Calculated properties

With r2SCAN+rVV10, we obtain for the reaction [C6H13S]* + HfCl4 → Cl* + [C6H13S]HfCl3* at a full inhibitor layer of hexanethiol (bound by HexSH → C6H13S* + ½ H2; 5.7 per nm²), less one molecule per cell, on bare Ru(0001) (1.57 nm² cell) a transition-state Bader charge of the reacting Ru atom of 0.12 e, a transition-state Bader charge of the reacting S atom of -0.54 e, a transition-state Bader charge of the reacting Hf atom of 2.20 e and a transition-state Bader charge of the reacting Cl atom of -0.56 e.